Computed values

transition-state theory on r²SCAN+rVV10 gives a single Cu adatom on Ru(0001) with Ni in a quarter of its top layer (remark: not checked against measurements; the program warned about an electronic state; the added element's arrangement is assumed; only a scale, as the barrier is under 3 kT) a surface-diffusion hop rate per path, lowest-barrier direction, 400 °C of 1.4e+11 s⁻¹.

transition-state theory on RPBE with r²SCAN+rVV10's prefactor predicts that a single Cu adatom on Cu(111) with Mg in a quarter of its top layer (remark: not checked against measurements; the added element's arrangement is assumed) has a surface-diffusion hop rate per path, lowest-barrier direction, 25 °C of 18000 s⁻¹, a surface-diffusion hop rate per path, lowest-barrier direction, 100 °C of 930000 s⁻¹, a surface-diffusion hop rate per path, lowest-barrier direction, 250 °C of 8.2e+07 s⁻¹ and a surface-diffusion hop rate per path, lowest-barrier direction, 400 °C of 9.8e+08 s⁻¹.

transition-state theory on RPBE with r²SCAN+rVV10's prefactor predicts that a single Ag adatom on a pseudomorphic Ag overlayer one atomic layer thick on W(110) (remark: not checked against measurements; the clean slab's structure differs between functionals; the added element's arrangement is assumed) has a surface-diffusion hop rate per path, lowest-barrier direction, 25 °C of 2.5e+09 s⁻¹, a surface-diffusion hop rate per path, lowest-barrier direction, 100 °C of 9.1e+09 s⁻¹ and a surface-diffusion hop rate per path, lowest-barrier direction, 250 °C of 3.9e+10 s⁻¹.